DFT results

| formula | symmetry | case | theory | remark | result |
|---|---|---|---|---|---|
| Cu4Ta3NbO12 | C2 | - | GGA-PBEsol | - | V/N 13.8 Å³ per atom |
| rhombohedral RbCoF6 | R-3m | lattice fixed to that of RbIrF6 | HSEsol | - | net spin moment 0.25 Bohr magnetons per atom |
| In2Al3P5 | I-4m2 | - | r²SCAN | - | density ρ 3.449 g/cc; avg. NN distance r_NN 2.412 Å; unit-cell edge length a 3.985 Å; cell length c 28.23 Å; average distance from the P site to its 4 nearest neighbors 2.444 Å |
| tetragonal BaMgTl3 | I-4m2 | - | r²SCAN | - | formation energy per atom -0.32 eV atom⁻¹ |
| Lu2Si2O7 | C2/m | - | mBEEF | - | formation energy per atom -3.52 eV atom⁻¹ |
| Ag2CuSn | P4/mmm | - | r²SCAN | - | formation energy per atom 0.11 eV atom⁻¹ |
| cubic LiScC | F-43m | ε = +2% along [111], all other strain components zero | GGA-PBEsol | without LO-TO splitting | highest-frequency Γ mode without LO–TO splitting 509 cm^-1 |
| cubic MgHfIrGa | F-43m | - | r²SCAN-L | - | formation energy per atom -0.56 eV atom⁻¹ |
| LaCuSb | P63mc | on the lattice of LaPtSb | rSCAN | - | average DOS within approximately ±0.2 eV of the Fermi level 0.861 states/eV per atom |
| Sc6InGaN8 | R3m | - | RS-DDH | - | calculated minimum direct band gap 2.049 eV |
| monoclinic PbCd2Se2S | Cm | - | r²SCAN | - | electron effective mass 0.73 m_0 |
| tetragonal RbClF | I4/mmm | - | B1WC | - | calculated minimum direct band gap 4.748 eV |
| rhombohedral Al5N3P2 | R3m | - | r²SCAN | - | density ρ 2.840 g/cc; avg. NN distance r_NN 2.005 Å; unit-cell edge length a 3.375 Å; cell length c 42.48 Å; mean radius of the first coordination shell around the aluminum site 2.057 Å |
| rhombohedral Nb2Ru3Co | R-3m | - | r²SCAN | - | lowest zone-center optical phonon frequency (negative if imaginary) -131.9 cm^-1 |
| tetragonal KrH2 | P4_2/mnm | - | r²SCAN+rVV10 | - | electron effective mass 0.76 m_0 |
| cubic RbTaF6 | Fm-3m | ε = +3% along [111], all other strain components zero | r²SCAN | - | ε_s 3.5 |